Task: estimate the r²SCAN result for an O vacancy with 2 N in place of 2 O beside it near the interface of amorphous Al2O3 on ZnO(11-20) (0.5 Å into the amorphous Al2O3 from interface 1) (remark: one site in one model; one charge is only metastable; the glass itself may hold the carrier; a nearby site is lower; a lower state of another sort isn't counted; the same calculation in HSE06 missed its lab check).
Answer: transition level above valence band of ZnO (+2/+1) -0.72 eV